DFT results

At the DFT (PBEsol) level, molybdenum diphosphide in C2/m (at 9 gigapascals) shows a D(E) averaged from about 0.2 eV below to about 0.2 eV above E_F of 0.194 states/eV per atom.
According to DFT (PBEsol), mercury gallium selenide in P-42m has a ΔH_f of -0.47 eV per atom.
At the MVS level, HgCd3S3Se in P3m1 shows a theoretical minimum vertical band gap of 1.543 eV.
At the PBEsol+D3(BJ) level, Zn2Ba3Sb4 in C2/m (remark: doubtful: it includes the strain energy of another functional's geometry) shows a ΔH_f of -0.73 eV per atom.
According to r²SCAN-L, Ti2Sn in P63/mmc has a D(E) averaged from about 0.2 eV below to about 0.2 eV above E_F of 0.564 states/eV per atom.
At the MACE-MPA-0 (machine-learned potential) level, GaBa3O5 in I4/mcm shows a ΔH_f of -2.41 eV per atom.
At the DFT (LDA) level, AuSr2O2Br in R-3m (remark: doubtful: it includes the strain energy of another functional's geometry) shows a ΔH_f of -2.27 eV per atom.
According to hybrid DFT (HSE06), AlB5P5As in Pm has a theoretical minimum vertical band gap of 0.642 eV.
According to DFT (r2SCAN), SrBa2Te3 in P-3m1 has a theoretical minimum vertical band gap of 2.490 eV.
At the HSE03 level, Rh9Ta2Zr in P-3m1 shows a D(E) averaged from about 0.4 eV below to about 0.4 eV above E_F of 0.455 states/eV per atom.
At the DFT (PBEsol) level, ZnCd2O3 in Cc shows a Cd–neighbour distance averaged over the 4 closest atoms of 2.188 angstrom.
According to optB88-vdW, ZnCd2SeTe2 in C222 has a volume per atom of 28.3 Å3/atom.